First-principles data

PBEsol run on Ag3TaS3Te [R3m] finished: hole effective mass (harmonic mean over directions) = 0.622 mₑ, isotropic shear modulus μ (Hill approximation) = 13.64 GPa, E_Hill = 35.09 GPa, C11 = 49.14 GPa, C12 = 18.73 GPa
r2SCAN run on orthorhombic In4N2AsSb [#25] finished: ΔHf = 0.08 eV atom⁻¹
PBEsol run on orthorhombic Cs4H3Br [#47] finished: mean high-frequency relative permittivity = 2.994, n∞ (orientational average) = 1.730
MACE-MPA-0 (machine-learned potential) run on tetragonal ordered Zr2As0.75P0.25 [#107] finished: ΔHf = -0.91 eV atom⁻¹
rev-vdW-DF2 run on monoclinic titanium gallium tantalum carbide TiGaTa2C4 [#10] finished: calculated VBM–CBM gap = 0.00 eV
LDA run on tetragonal intermetallic TaNi6In [#123] finished: volume per atom = 11.8 Å^3/atom
rigid-ion Morse (force field) run on orthorhombic ordered Sr0.5Ca0.5ZrO3 [#44] finished: lowest optical phonon frequency at Γ (imaginary shown as negative) = 72.12 1/cm
r2SCAN+D3(BJ) run on HgB2C8As8 [P-3m1] finished: lowest optical phonon frequency at Γ (imaginary shown as negative) = -31.61 1/cm